Simulation summary

LaScNb2O8 (I-4, tetragonal) | vdW-DF | mean atomic volume 13 Å³/atom
Ca2I3Br (C2/m, monoclinic) | DFT-r2SCAN | mean atomic volume 40 Å³/atom
WMoSe4 (Pmma) | PBE+D3(BJ) | mean atomic volume 20 Å³/atom
Ag5NiSn2 (Pmm2, orthorhombic) | DFT-PBEsol | mean atomic volume 17 Å³/atom